First-principles data

At the RPBE//r2SCAN+rVV10 level, the reaction Cl* + H* → HCl(g) (recombinative desorption) at two top atoms that face each other across a trough (Al-Cl and As-H) on otherwise adsorbate-free AlAs(110) (simulation box cross-sectional area: 1.36 nm2) (remark: not checked against measurements) shows an energy of reaction including desorption of the gaseous product of 0.96 eV.
At the DD-PBE0 on HSE06 geometries level, Al(Hf)-Si(Hf) in ordered Hf0.5Zr0.5O2 (Pc) (polar orthorhombic, layer-by-layer Hf/Zr ordering on (001), defect charge 0, total spin 1/2, defect point group ≈ C1) (remark: a lower, rearranged state exists) shows a total aluminum spin population of -0.01 electrons, a total hafnium spin population of 0.00 electrons, a total oxygen spin population of 1.02 electrons, a total silicon spin population of 0.00 electrons and a total zirconium spin population of -0.01 electrons.
At the r²SCAN level, a near-interface germanium interstitial in HfO2/SiO2/strained Si0.75Ge0.25(001) (lattice-matched in plane to Si) (1.4 Å into the amorphous SiO2 from interface 4, the lower (001) face of Si0.75Ge0.25 against SiO2, bonded to 3 O at charge +2, bonded to 1 H + 1 O + 2 Si at charge 0, Fermi level at the VBM of Si0.75Ge0.25, against Ge) (remark: one site in one model; not checked against measurements) shows an E^f (q = +2) of 2.91 eV.
At the HSE06 level, Be(Al)-C(N) in 2H-aluminum nitride (global-minimum configuration found for each charge state) (remark: not checked against measurements) shows a min eig(Pij), elastic dipole tensor, q = -1, EF − E_VBM = 0 (positive for expansion) of -6.1 eV, a second-largest principal value of the elastic dipole tensor Pij at q = -1 with the Fermi level at the valence band edge (positive sign for expansion) of 4.9 eV and a P1 in the -1 charge state for EF = Ev (elastic dipole principal values ordered P1 ≥ P2 ≥ P3, positive for dilatation of the crystal) of 4.9 eV.
According to HSE06, an N atom (bonded to 1 H at 1.00 Å and 3 Ga at 1.95 Å; bonded to the added H; 1.2 Å into the Al0.25Ga0.75N from the interface at the Ga face (0001) of GaN) at interstitial H (charge +1; 0.2 Å into the Al0.25Ga0.75N from the interface at the Ga face (0001) of GaN) in a stack of epitaxial Al0.25Ga0.75N on GaN(0001) with no misfit strain relaxation (remark: one small model of the interface; the alloy is an ordered stand-in) has a q_IAO(N) in the ground state of -0.79 e.
According to HSE06 ΔSCF on r2SCAN+rVV10 geometries, an O atom (bonded to C, and to Hf of the surface) of intact adsorbed CF3COOH on fluorinated m-HfO2(-111) slab with 18.3 F atoms per nm² of surface (areal coverage of 0.76 per square nanometer) (remark: not checked against measurements; the surface is metastable, as it has a lower form; a bond of the surface opens) has a chemical shift ΔEb of the oxygen 1s binding energy relative to oxygen bonded to carbon in CF3COOH vapour of 0.45 eV.
According to HSE06 on r2SCAN geometries, a Ga atom (bonded to 5 O; 3.95 Å from the defect) at an O vacancy (charge 0; the missing O was bonded to 1 In, 1 Ga and 1 Zn; nearest metals In at 1.8 Å, Ga at 2.0 Å, Zn at 2.2 Å, In at 3.3 Å and In at 3.5 Å) in amorphous oxide with a metal composition of In:Ga:Zn = 2:3:1 (remark: such values missed their lab check; a learned potential made the glass; includes a lasting rearrangement of the glass; the sign means little, as η is near 1) has a ⁷¹Ga quadrupole coupling C_Q (eQV_zz/h) of -14.3 MHz.
At the HSE06 level, Y(Zr)-Y(Zr) in monoclinic zirconia (P21/c) (charge -1, spin 1/2, about C1 symmetry, nucleus: Y with 7 O at 2.18 to 2.32 Å, part of the defect, 2.27 Å from the atom with the most spin) (remark: this charge is never the stable one; the isotropic part lacks core polarization) shows a ⁸⁹Y isotropic hyperfine coupling constant of 4.80 MHz and an axial component b of the ⁸⁹Y hyperfine tensor (where A∥ = a + 2b) of -0.22 MHz.
According to LAK on r2SCAN geometries, a Zn atom (bonded to 4 O; 2.73 Å from the defect) at interstitial H (charge -1; as H on metal; nearest metals Zn at 1.7 Å, In at 1.8 Å, Zn at 2.7 Å, Zn at 2.8 Å and Zn at 3.0 Å) in amorphous In-Ga-Zn oxide (In:Ga:Zn = 2:1:3) (remark: such values missed their lab check; a learned potential made the glass; usually not the lowest form at this charge; includes a lasting rearrangement of the glass) has an electric quadrupole interaction constant C_Q(⁶⁷Zn) of 28.5 MHz.
According to rev-vdW-DF2//r2SCAN+rVV10, the reaction SnH3* + H* → SnH2* + H2(g) (elimination from an adsorbed fragment; the group's H leaves with the other site's H) at two bonded surface atoms (Ge-SnH3 and Ge-H) on otherwise H-covered Si(110) (1.25 nm² cell) (remark: not checked against measurements) has an Ea of 1.27 eV.
According to RPBE//r2SCAN+rVV10, the reaction O-H* + BH3 → O-BH2* + H2 (first ligand exchange) on α-cristobalite SiO2(101) with a single-silanol density of 4.9 nm⁻² (simulation box cross-sectional area: 1.63 nm2) (remark: r2SCAN+rVV10 missed its lab check on barriers) has a ΔE‡ relative to the adsorbed reactants of 0.99 eV, a transition-state energy relative to the separated reactants of 0.49 eV and a reverse energy barrier from the product state before desorption of 1.57 eV.
At the ωB97M-V/SMD//B3LYP-D4 level, the SiF3-SiH3 silicon model cluster at the second transition state of aqueous H2SO5 oxidation of its Si-Si bond (3 further explicit waters, etchant at 1 mol/L, its parts already together, multistep oxidation; at this point: Si-O forms, Si-Si breaks, O-O breaks and H transfer) shows a Wiberg bond index of the Si–Si bond to the leaving group of 0.71, an IAO charge on the central Si atom of 1.71 e and an IAO charge on the leaving Si of 0.35 e.